{"compound": "Mn-Fe-Co compound MnFe4Co2", "space_group": "Fmm2", "system": "+0.8% biaxial strain parallel to (001)", "method": "PBE", "longest distance from Fe to its first shell of neighbours [Å]": 2.476, "strain normal to the (001) plane [%]": -0.561}
{"compound": "yttrium indium nitride YInN2", "space_group": "P4/mmm", "system": "+1% [110] uniaxial strain", "method": "PBEsol", "remark": "doubtful", "density of states within about 0.2 eV of the Fermi level [states/eV per atom]": 0.038}
{"compound": "germanium(II) fluoride", "space_group": "Pnma", "system": "+0.75% biaxial strain parallel to (001)", "method": "PBE+D3(BJ)", "lattice constant a [Å]": 8.497, "lattice constant b [Å]": 5.378, "lattice constant c [Å]": 4.348, "density [g/cm³]": 3.698, "mean distance to the nearest neighbour [Å]": 1.899, "shortest distance from Ge to its first shell of neighbours [Å]": 1.852, "measured": "unstrained GeF2 (orthorhombic, P212121): density = 3.64 g/cm³ (298 K)"}
{"compound": "CuSe", "space_group": "Cmcm", "system": "+0.8% biaxial strain in the (001) plane", "method": "PBEsol", "lattice constant a [Å]": 3.894, "lattice constant b [Å]": 7.064, "density [g/cm³]": 6.173, "mean distance to the nearest neighbour [Å]": 2.352, "shortest distance from Se to its first shell of neighbours [Å]": 2.290, "longest distance from Se to its first shell of neighbours [Å]": 2.447, "measured": "unstrained CuSe (klockmannite (α), P63/mmc): density = 5.99 g/cm³"}